amorphous Ru50Ti50 with one Ti atom replaced by Pt, site-averaged
functional: RPBE on r2SCAN geometries
remark: not checked against measurements; a learned potential made the glass; only 1 site gave a value
substitution energy relative to bulk Pt and bulk Ti: -0.09 eV

amorphous W39Si23N38 with one W atom replaced by Ta, site-averaged
functional: RPBE on r2SCAN geometries
remark: not checked against measurements; a learned potential made the glass
substitution energy relative to bulk Ta and bulk W: -1.12 eV

one zinc atom incorporated on the titanium sublattice of Ti5Si3 at 1.1 Å below the Si/Ti-terminated (0001) face, Zn displaced from the lattice site after relaxation
functional: RPBE on rescaled rev-vdW-DF2 geometries
remark: the same calculation in rev-vdW-DF2 missed its lab check on pure metals
ΔE_sub (Zn from Zn(s), Ti to Ti(s)): 1.64 eV
ΔE_seg (this site minus the equivalent site at 3.8 Å depth): 0.06 eV

Au on Hf's site in amorphous Hf41Si11N48, mean over sites
functional: RPBE on r2SCAN geometries
remark: not checked against measurements; a learned potential made the glass
substitution energy relative to bulk Au and bulk Hf: 3.16 eV

amorphous Hf41Si11N48 with one Hf atom replaced by Be, site-averaged
functional: RPBE on r2SCAN geometries
remark: not checked against measurements; a learned potential made the glass
substitution energy relative to bulk Be and bulk Hf: 1.76 eV

Y on Ni's site in amorphous Ni60Nb40, mean over sites
functional: RPBE on r2SCAN geometries
remark: not checked against measurements; a learned potential made the glass; only 2 sites gave a value
substitution energy relative to bulk Y and bulk Ni: 1.79 eV

Sc_Ta defect 1.2 Å beneath the Si-terminated (10-12) surface of TaSi2
functional: rev-vdW-DF2
remark: this method missed its lab check on pure metals
ΔE_sub (Sc from Sc(s), Ta to Ta(s)): -0.53 eV
ΔE_seg (this site minus the equivalent site at 4.2 Å depth): -0.85 eV

Ga_Ti defect 2.2 Å below the Ti(0001) surface
functional: rev-vdW-DF2
remark: this method missed its lab check on pure metals; magnetic, but relaxed without spin
substitutional incorporation energy (Ga source: gaseous GaH3 minus 3/2 H2, Ti sink: crystalline Ti): -2.48 eV
ΔE_seg (this site minus the equivalent site at 4.5 Å depth): 0.24 eV

amorphous W64B20N16 with one W atom replaced by K, site-averaged
functional: RPBE on r2SCAN geometries
remark: not checked against measurements; a learned potential made the glass
substitution energy relative to bulk K and bulk W: 5.07 eV

Hf on Ta's site in amorphous Ta75Si25, mean over sites
functional: PBEsol on r2SCAN geometries
remark: not checked against measurements; a learned potential made the glass
substitution energy relative to bulk Hf and bulk Ta: 0.23 eV

Pd in place of one Al atom 1.1 Å below the Al-terminated Al3Ta(110) surface
functional: BEEF-vdW on rescaled rev-vdW-DF2 geometries
remark: the same calculation in rev-vdW-DF2 missed its lab check on pure metals
ΔE_sub (Pd from Pd(s), Al to Al(s)): -0.06 eV
ΔE_seg (this site minus the equivalent site at 4.0 Å depth): -0.53 eV

Zr_Mo defect 4.6 Å below the Mo(100) surface
functional: RPBE on rescaled rev-vdW-DF2 geometries
remark: the same calculation in rev-vdW-DF2 missed its lab check on pure metals
ΔE_sub (Zr from Zr(s), Mo to Mo(s)): 0.22 eV

one niobium atom incorporated on the silicon sublattice of NiSi at 5.0 Å below the Ni/Si-terminated (010) face, indices refer to a cell with b < a < c
functional: rev-vdW-DF2
remark: this method missed its lab check on pure metals
ΔE_sub (Nb from Nb(s), Si to Si(s)): 1.95 eV

Zr in place of one Ni atom 4.3 Å below the Al-terminated NiAl(100) surface
functional: rev-vdW-DF2
remark: this method missed its lab check on pure metals; the clean slab may be magnetic
substitution energy ΔE_sub (Zr source: solid Zr, Ni sink: bulk ferromagnetic Ni): 2.68 eV

amorphous Hf41Si11N48 with one Hf atom replaced by Ti, site-averaged
functional: PBEsol on r2SCAN geometries
remark: not checked against measurements; a learned potential made the glass
substitution energy relative to bulk Ti and bulk Hf: 0.45 eV

amorphous Ta40W35Si25 with one Ta atom replaced by Hf, site-averaged
functional: RPBE on r2SCAN geometries
remark: not checked against measurements; a learned potential made the glass; only 2 sites gave a value
substitution energy relative to bulk Hf and bulk Ta: -0.03 eV

Zr on Ru's site in amorphous Ru50Zr50, mean over sites
functional: PBEsol on r2SCAN geometries
remark: not checked against measurements; a learned potential made the glass
substitution energy relative to bulk Zr and bulk Ru: 0.73 eV

amorphous Ru46W28N26 with one W atom replaced by Mg, site-averaged
functional: PBEsol on r2SCAN geometries
remark: not checked against measurements; a learned potential made the glass; only 2 sites gave a value
substitution energy relative to bulk Mg and bulk W: 0.18 eV

Ge in place of one Ti atom 4.2 Å below the Si-terminated C49-TiSi2(021) surface, axes a < c < b
functional: BEEF-vdW on rescaled rev-vdW-DF2 geometries
remark: the same calculation in rev-vdW-DF2 missed its lab check on pure metals; the real surface would probably be partly covered by its own adatoms
ΔE_sub (Ge from Ge(s), Ti to Ti(s)): 4.80 eV

Si-terminated PtSi(011) with one Si atom in the surface plane replaced by Pd, indices refer to a cell with b < a < c
functional: RPBE on rescaled rev-vdW-DF2 geometries
remark: the same calculation in rev-vdW-DF2 missed its lab check on pure metals
ΔE_sub (Pd from Pd(s), Si to Si(s)): 0.53 eV
ΔE_seg (this site minus the equivalent site at 5.1 Å depth): -0.36 eV

substitutional W on the Ta site 0.6 Å below the N-terminated ε-TaN(10-11) surface
functional: RPBE on rescaled rev-vdW-DF2 geometries
remark: the same calculation in rev-vdW-DF2 missed its lab check on pure metals
ΔE_sub (W from W(s), Ta to Ta(s)): 1.52 eV
ΔE_seg (this site minus the equivalent site at 3.7 Å depth): -0.67 eV

amorphous Ru46W28N26 with one W atom replaced by In, site-averaged
functional: RPBE on r2SCAN geometries
remark: not checked against measurements; a learned potential made the glass; only 2 sites gave a value
substitution energy relative to bulk In and bulk W: 1.48 eV

Ag_Ru defect 2.3 Å below the Ru(10-11) surface
functional: RPBE on rescaled rev-vdW-DF2 geometries
remark: the same calculation in rev-vdW-DF2 missed its lab check on pure metals
ΔE_sub (Ag from Ag(s), Ru to Ru(s)): 2.23 eV
ΔE_seg (this site minus the equivalent site at 4.4 Å depth): 0.40 eV

amorphous Ir45Ta55 with one Ir atom replaced by Ga, site-averaged
functional: RPBE on r2SCAN geometries
remark: not checked against measurements; a learned potential made the glass; only 2 sites gave a value
substitution energy relative to bulk Ga and bulk Ir: 0.54 eV

one Pd atom replacing one Si atom 3.0 Å under the Si-terminated (111) face of NiSi2
functional: RPBE on rescaled rev-vdW-DF2 geometries
remark: the same calculation in rev-vdW-DF2 missed its lab check on pure metals
ΔE_sub (Pd from Pd(s), Si to Si(s)): -0.36 eV
ΔE_seg (this site minus the equivalent site at 4.6 Å depth): 0.17 eV

one iridium atom incorporated on the cobalt sublattice of CoSi at 4.3 Å below the Co/Si-terminated (100) face
functional: r2SCAN+rVV10 on rescaled rev-vdW-DF2 geometries
remark: the same calculation in rev-vdW-DF2 missed its lab check on pure metals; the slab may have a lower magnetic state; the clean slab may be magnetic
substitution energy ΔE_sub (Ir source: solid Ir, Co sink: bulk ferromagnetic Co): 0.13 eV

amorphous Zr41Si11N48 with one Zr atom replaced by Zn, site-averaged
functional: r²SCAN
remark: not checked against measurements; a learned potential made the glass
substitution energy relative to bulk Zn and bulk Zr: 3.13 eV

Zn in place of one Ni atom 3.4 Å below the ferromagnetic Ni(100) surface
functional: rev-vdW-DF2
remark: this method missed its lab check on pure metals
substitution energy ΔE_sub (Zn source: solid Zn, Ni sink: bulk ferromagnetic Ni): -0.42 eV
ΔE_seg (this site minus the equivalent site at 5.2 Å depth): 0.03 eV

single Ge-for-Si substitution in the surface plane of TiSi(210) with mixed Si/Ti termination, axis convention b < c < a
functional: rev-vdW-DF2
remark: this method missed its lab check on pure metals
ΔE_sub (Ge from Ge(s), Si to Si(s)): -0.19 eV
ΔE_seg (this site minus the equivalent site at 5.0 Å depth): -0.56 eV

Ga substituted for a single top-layer Si atom at the Mo/Si-terminated (110) face of the tetragonal phase of MoSi2
functional: rev-vdW-DF2
remark: this method missed its lab check on pure metals
substitutional incorporation energy (Ga source: gaseous GaH3 minus 3/2 H2, Si sink: crystalline Si): -1.44 eV
ΔE_seg (this site minus the equivalent site at 4.5 Å depth): -0.58 eV

H in place of one Al atom 2.8 Å below the Al-terminated RuAl(100) surface, H sits at the side of the vacancy, whose formation is included
functional: r2SCAN+rVV10 on rescaled rev-vdW-DF2 geometries
remark: the same calculation in rev-vdW-DF2 missed its lab check on pure metals
E_sub(H_Al), references ½ H2 gas and solid Al: 4.06 eV
ΔE_seg (this site minus the equivalent site at 5.8 Å depth): -0.19 eV

Nb in place of one Cu atom 2.5 Å below the Cu(110) surface
functional: RPBE on rescaled rev-vdW-DF2 geometries
remark: the same calculation in rev-vdW-DF2 missed its lab check on pure metals
ΔE_sub (Nb from Nb(s), Cu to Cu(s)): 0.96 eV
ΔE_seg (this site minus the equivalent site at 3.7 Å depth): -0.20 eV